Simulation summary

At the PBE0-D3(BJ)/SMD//B3LYP-D4 with no outer waters level, the aqueous conversion of [Zn(NH2OH)2(H2O)4]²⁺ (octahedral, singlet, ligand bound by 1 O on N and 1 amine N, protonated at O on N and amine N) to [Zn(NH2OH)2(H2O)3]²⁺ (trigonal bipyramidal, singlet, ligand bound by 1 O on N and 1 amine N, protonated at O on N and amine N) (balanced by liquid water; ligand, in any protonation state: hydroxylamine) (remark: not checked against measurements; a structure keeps a stray imaginary mode) shows a ΔG° at 25 °C of 10.7 kJ/mol. At the r2SCAN on r2SCAN+rVV10 geometries level, one He atom in SiO2 (amorphous) (remark: not checked against measurements; a learned potential made the glass) shows a solution energy E_sol at the lowest-energy site (gas-phase reference, negative = bound, median over 5 simulation cells) of -0.01 eV. According to r2SCAN+rVV10, polar orthorhombic (Pca2_1) Hf0.5Zr0.5O2, Nb on 12.5% of cation sites, compensating cation vacancies on 3.12% of cation sites (zero stress, one Zr14Hf13Nb4O64 special quasirandom structure (SQS)) (remark: not checked against measurements) has a direction-averaged optical permittivity of 5.05. According to r2SCAN meta-GGA, an O atom (bonded to 3 Ga; 3.81 Å from the defect) at interstitial H (charge -1; as a hydroxyl; nearest metals Ga at 2.4 Å, Zn at 2.5 Å, Zn at 2.5 Å, Ga at 2.8 Å and In at 3.0 Å) in In-Ga-Zn oxide (amorphous, 1:4:1 metal atomic ratio) (remark: such values missed their lab check; a learned potential made the glass; it may ionize in a larger cell; metals trap two of the electrons, and in HSE06 such forms are almost never as stable as charge +1) has a ¹⁷O quadrupolar coupling constant C_Q of 5.52 MHz and an electric field gradient asymmetry parameter of 0.07. At the r2SCAN-D4//PBE0-D3(BJ) level, the gas-phase reaction BiCl3 + H2O → BiCl2(OH) + HCl (remark: not checked against measurements; the saddle lies below the separated products; the barrier from the reactants' complex may be much higher) shows a ΔH‡ (298 K), one step, relative to separated reactants of 22.8 kJ/mol. According to LAK, CaSn3 (space group Pm-3m) (r2SCAN structure) (remark: the lattice has imaginary phonons at 295 K in one or more functionals) has a ⟨vF⟩ of 10.9 ×10⁵ m/s. At the LAK on r2SCAN geometries level, an In atom (bonded to 4 O; to 5 O without the defect; 2.16 Å from the defect) at an O vacancy holding two H (charge +2; as one H on metal and a hydroxyl; the missing O was bonded to 3 In and 1 Zn; nearest metals Zn at 2.1 Å, In at 2.1 Å, In at 2.2 Å, In at 2.7 Å and Zn at 2.8 Å) in indium zinc oxide (amorphous, 1 In per 3 Zn) (remark: such values missed their lab check, which had only other elements; a learned potential made the glass) shows a C_Q (e²qQ/h) of ¹¹⁵In of -273 MHz. According to r2SCAN on r2SCAN+rVV10 geometries, an O atom (in HMoO3; bonded to Mo, and to Hf of the surface; one of 2 alike) of the adsorbed product of the step O-MoO2Cl* + H2O → O-MoO2(OH)* + HCl (earlier: MoO2Cl2 binds at O-H and loses Cl as HCl) on hydroxylated monoclinic HfO2(-111), with 2.3 terminal OH and 2.3 bridging OH per nm² (coverage 0.76 per nm²) (remark: the product may have lower forms) has an initial-state Bader charge of O (no core hole) of -1.03 e, a Bader charge on O in the core-hole state, including the charge of the hole of -0.66 e, a Bader electron gain ΔN of the adsorbate in response to core ionization (overestimates the transferred charge) of 0.39 and a difference between the highest and lowest initial-state O 1s shifts of like atoms of 0.13 eV. According to r2SCAN-D4//ωB97X-D3(BJ), the gas-phase dissociative ionization e⁻ + PhNMe2 → C8H10N (SMILES [CH2]N(C)c1ccccc1) + H⁺ + 2 e⁻ (parent molecule: N,N-dimethylaniline) has a thermochemical threshold at 0 K of 17.22 eV. At the r2SCAN meta-GGA level, the recoil ejection of Cl from the surface of H/Si(100)-(2×1) (1 H per dimer atom) + HCl (1.7 nm⁻²) (Cl recoil perpendicular to and away from the surface, outermost site, 1 Cl–Si surface bond, cell area 1.18 nm², 0 K) (remark: this method missed its lab check on differences between elements' cohesive energies) shows an energy cost of removing a neutral chlorine atom with all atomic positions fixed of 4.10 eV. At the rev-vdW-DF2 level, an adlayer of Cp on Ni/Si-terminated NiSi(010) (axes b < a < c) (A = 1.73 nm²) shows a work function at an adsorbate density of 0.6 nm⁻² of 4.53 eV, a mean atoms-in-molecules (Bader) net charge per adsorbate at 0.6 per square nanometre of -1.72 e, a work function at an adsorbate density of 1.2 nm⁻² of 4.19 eV, a mean atoms-in-molecules (Bader) net charge per adsorbate at 1.2 per square nanometre of -1.75 e, a work function at an adsorbate density of 1.7 nm⁻² of 3.86 eV and a mean atoms-in-molecules (Bader) net charge per adsorbate at 1.7 per square nanometre of -1.65 e. According to r2SCAN+rVV10//rev-vdW-DF2, Al/Ir-terminated IrAl(110) with adsorbed Ir(C2H5)F5 (remark: the same calculation in rev-vdW-DF2 missed its lab check) has a formation energy w.r.t. Ir(s) + CH4(g) + HF(g) + H2(g) of 2.19 eV. At the LC-ωPBE-D3(BJ)/SMD//B3LYP-D4 level, Si-N cleavage by F⁻(aq) + NH4⁺(aq) in SiF3-NHSiH3 (SiN cluster model) (3 additional explicit water molecules, 1 M preassociated etchant, associative pathway) (remark: this method missed its lab check) shows a ΔG_IM4 relative to the sum of the isolated reactants (adduct, T = 25 °C) of -54.1 kJ/mol, a free energy of TS5 (Si-N bond breaking) at 25 °C with respect to the separated reactants of -30.3 kJ/mol and a Gibbs free energy change from the separated reactants to the product complex at 25 °C of -49.8 kJ/mol. According to r2SCAN+rVV10, one Mn atom on free-standing monolayer 1T-HfSe2 with two Se vacancies, one in each face and as close as they can be (at the transition state for passing through) (remark: the spin state depends on the k-mesh; the top is a crossing of two electronic states) has a μ_Mn (Hirshfeld) of 3.54 μB and a M_tot of 3 μB. At the optB88-vdW//PBE0-D3(BJ) level, the gas-phase reaction Al(CH3CH(CH2)CH3)Br2 → Al(CH3CHCH2)Br2 + CH3 (remark: not checked against measurements) shows a ΔHr(T = 298 K) of 307.3 kJ/mol. At the scalar-relativistic r2SCAN level, an isolated pair of neutral Li and B atoms (lowest electronic state found, the interaction energy over the bare nuclei's repulsion) (remark: not checked against measurements) shows a screening function at an interatomic distance of 0.25 Å of 0.354, a screening function at an interatomic distance of 0.3 Å of 0.293, a screening function at an interatomic distance of 0.35 Å of 0.242, a screening function at an interatomic distance of 0.4 Å of 0.199, a screening function at an interatomic distance of 0.45 Å of 0.165 and a screening function at an interatomic distance of 0.5 Å of 0.137.